Simulation summary

RhSbSe (P213), Cl at the Se position (Cl_Se)
functional: HSE06
remark: further charges may be stable
transition level above valence band (+1/0): 1.14 eV
transition level below conduction band (+1/0): 0.05 eV

Ba1.5Sr0.5SiO4 (Pnma), random alloy
functional: HSE06
calculated band gap with spin-orbit coupling: 6.34 eV
calculated gap bowing: 0.17 eV

Ti5Se2Te2 (I4/m), random alloy
functional: r²SCAN
volume: 21 Å³/atom

Rb4B9S9 (P-1), (1 -1 0) slab, S-terminated, with Rb beneath
functional: r²SCAN
surface energy: 0.1 J/m2

BaLa3Se4 (P63/mmc), Ba_i diffusion, path: the easiest
functional: r²SCAN+rVV10 on a learned potential's paths
migration barrier: 0.64 eV

Bi2Se2S (Pnma), Ni at the Bi position (Ni_Bi), Wyckoff 4c, x = 0.01, y = 0.25, z = 0.17, in the chemical potential limit that most favors the defect
functional: r²SCAN+rVV10 with HSE06 band edges
remark: further charges may be stable
formation energy with Fermi level at valence band top (charge -3): 4.88 eV

CdZnSe2 (Cm), (3 0 -1) slab, Cd2Zn2Se3-terminated, with Se beneath, from the bulk band edges
functional: r²SCAN+rVV10
ionization energy: 5.9 eV

Ca3SbBO3 (P63/mmc), Sb-on-O antisite defect (Sb_O), at the allowed chemical potentials that minimize its formation energy
functional: r²SCAN with HSE06 band edges
remark: further charges may be stable
formation energy with Fermi level in mid gap: 3.74 eV

CuIrO4 (Cmmm), (100) surface, ending in O over CuIrO2
functional: r²SCAN
tensile surface stress averaged over directions: 0.2 N/m

BaGaSnH (P3m1), Cr at the Ga position (Cr_Ga)
functional: r²SCAN with HSE06 band edges
transition level above valence band (0/-1): 0.04 eV
transition level below conduction band (0/-1): 0.78 eV
transition level above valence band (-1/-2): 0.77 eV
transition level below conduction band (-1/-2): 0.05 eV

CsAs2Se3 (Pnma), Br at the Se position (Br_Se), Wyck. 4c, x/a = 0.09, y/b = 0.25, z/c = 0.59
functional: r²SCAN+rVV10 with HSE06 band edges
unpaired electrons (charge +1): 0.00
unpaired electrons (charge 0): 1
unpaired electrons (charge -1): 0.00

GaSb, Ag migration by the interstitial mechanism, zinc-blende, charge +1
functional: RPA+ on HSE06's orbitals
migration barrier (in all three dimensions): 0.25 eV

LaIrSi (P213), Mo as a dilute alloying solute
functional: r²SCAN
remark: it replaces Si
heat of solution at saturation: 1.77 eV
change of volume: 8.0 Å³ per solute atom

SiB3 (Imma)
functional: r²SCAN with HSE06 band edges
p type limit above valence band: -0.18 eV
n type limit below conduction band: -0.41 eV

TiO2, Ag migration by the interstitial mechanism, rutile, charge +2, unpaired electrons: 1
functional: RPA+ on r²SCAN's orbitals
remark: The test that the top is a first-order saddle didn't settle; this method missed its lab check
migration barrier (along [0 0 1]): 0.38 eV

(Gd0.25Dy0.75)2O3 (Ia-3), chemically disordered alloy
functional: HSE06
remark: 4f levels left out
calculated band gap: 5.4 eV

Cd5OS4 (I-4m2), Co at the Cd position (Co_Cd), 4e Wyckoff site, (x, y, z) = (0, 0, 0.22)
functional: r²SCAN with HSE06 band edges
remark: further charges may be stable
zero phonon line (hole capture at charge 0): 0.96 eV
relaxation energy (hole capture at charge 0): 0.47 eV
mean phonon energy (hole capture at charge 0): 41 meV
lower bound on the Huang Rhys factor (hole capture at charge 0): 11.5
classical barrier to nonradiative capture (hole capture at charge 0): 0.12 eV
emission peak if radiative (hole capture at charge 0): 0.48 eV

KTP-type KSnO(PO4), native Sn interstitial (Sn_i)
functional: r²SCAN with HSE06 band edges
remark: further charges may be stable
unpaired electrons (charge +3): 1
unpaired electrons (charge +2): 0.00
unpaired electrons (charge 0): 0.00

RuSi4P4 (P1), P vacancy, site 1a at 0.16 0.02 0.32
functional: DD-RSH-CAM
transition level above valence band (+1/0): 0.98 eV
transition level below conduction band (+1/0): 1.11 eV
transition level above valence band (0/-1): 1.14 eV
transition level below conduction band (0/-1): 0.95 eV
transition level above valence band (-1/-2): 1.75 eV
transition level below conduction band (-1/-2): 0.34 eV

BaAgSF (P4/nmm), (1 0 1) slab, Ba-terminated, with AgF beneath
functional: r²SCAN
filled surface states above valence top: 0.18 eV
tensile surface stress averaged over directions: -0.1 N/m

NaBS2 (R-3c), self-trapped hole
functional: r²SCAN
trapping energy: 0.07 eV
level above valence band: 0.62 eV
distortion energy: 0.55 eV

Ruddlesden–Popper Sr3Ti2O7 (I4/mmm), Al at the Ti position (Al_Ti)
functional: HSE06
transition level above valence band (+1/-1): 0.75 eV
transition level below conduction band (+1/-1): 2.71 eV

β-Ga2O3, O monovacancy (V_O), 4i site at (0.16, 0, 0.61), under the growth conditions most favorable for the defect
functional: r²SCAN with HSE06 band edges
remark: further charges may be stable
formation energy with Fermi level at valence band top (charge +2): -4.12 eV
formation energy with Fermi level at valence band top (charge +1): -1.16 eV
formation energy with Fermi level at valence band top (charge 0): 1.47 eV

Zn3WN4 (Pmn21), (001) surface, ending in 3 N over Zn3W, from the bulk band edges
functional: HSE06
ionization energy: 7.1 eV